Within r2SCAN ΔSCF, a random atom in a-InGaZnO4 (low density, 5.53 g/cc) (no defects) (remark: not checked against measurements; a learned potential made the glass) is found to have a mean Ga 2p binding energy of 16 sites minus that of all Ga atoms in the defect-free film of 0.01 eV, a ΔBE(Ga 2p) relative to the Ga mean in the defect-free film (min of 16 sites) of -0.70 eV, a Ga 2p core-level shift (CLS) from the mean Ga 2p BE of the defect-free film, maximum across 16 sites of 0.50 eV, a site-to-site variation (1σ) in the Ga 2p core-level shift across 16 sites of 0.30 eV, an avg. ΔBE(Ga 2p) (13 sites bonded to 4 O, vs. mean Ga BE of the defect-free film) of 0.01 eV and an avg. ΔBE(Ga 2p) (3 sites bonded to 5 O, vs. mean Ga BE of the defect-free film) of 0.02 eV. The etch step (*O)2(*S)SiF + HCl(g) → (*O)(*S)SiClF + *OH (HCl breaking the Si-O back bond; S in place of one of the site's O neighbours) on silanol-terminated alpha-cristobalite SiO2 (101) surface, 4.9 OH nm⁻², all single silanols (in-plane supercell area: 1.63 nm2) was studied in RPBE//r2SCAN+rVV10 (remark: not checked against measurements), where its reactant adsorption energy before reaction (negative means binding) equals -0.04 eV, its reaction energy ΔEr from the isolated reactants to the product equals 1.16 eV and its product energy relative to the isolated reactants, at the most favourable site found equals 0.57 eV.